{"compound": "Ni₄CsSb₂", "space_group": "R-3m", "method": "r2SCAN meta-GGA", "energy of formation [eV per atom]": -0.2}
{"compound": "Sb2Te3", "space_group": "Pnma", "method": "r2SCAN+rVV10", "energy of formation [eV per atom]": -0.1, "measured": "Sb2Te3 (rhombohedral, R-3m): formation enthalpy = -56.5 kJ/mol (298 K)"}
{"compound": "Rb5AsS4Br2", "space_group": "Amm2", "method": "r2SCAN+rVV10", "energy of formation [eV per atom]": -1.3}
{"compound": "cadmium diphosphide", "space_group": "P6₃/mmc", "method": "optB86b-vdW", "energy of formation [eV per atom]": 0.1}
{"compound": "V4O7", "space_group": "P-1", "method": "r2SCAN+U", "energy of formation [eV per atom]": -2.5, "measured": "formation enthalpy = -2663.6 kJ/mol (298 K)"}
{"compound": "Zr4N3", "space_group": "C2/m", "method": "r2SCAN meta-GGA", "energy of formation [eV per atom]": -1.7}
{"compound": "Al₂BeSiN₄", "space_group": "Pc", "method": "r2SCAN meta-GGA", "energy of formation [eV per atom]": -1.5}
{"compound": "Sr₃Ga₃Ge₂TaO₁₄", "space_group": "P321", "method": "r2SCAN meta-GGA", "energy of formation [eV per atom]": -2.6}
{"compound": "MoBi₆O₁₂", "space_group": "R-3", "method": "r2SCANh", "energy of formation [eV per atom]": -1.4}
{"compound": "FeCuNa₂O₄", "space_group": "P2/m", "method": "r2SCAN+U", "energy of formation [eV per atom]": -1.4}
{"compound": "GaLaSe₂", "space_group": "Pm", "method": "r2SCAN+rVV10", "energy of formation [eV per atom]": -1.6}
{"compound": "La2Te5", "space_group": "Cmcm", "method": "r2SCAN+rVV10", "energy of formation [eV per atom]": -1.4}